Simulation summary

Calculations on the (010) surface plane of InGaN2 [Pmc2_1] (slab thickness = 11.6 Å) with BEEF-vdW yield a VBM depth below vacuum of 5.08 eV.